{"compound": "ordered Hf0.125Ti0.875Si", "space_group": "Pm", "method": "PET-MAD-S 1.6 (machine-learned potential)", "bulk modulus B [GPa]": 138}
{"compound": "BaSrZr2O6", "space_group": "I-42m", "method": "rigid-ion Morse (force field)", "bulk modulus B [GPa]": 158}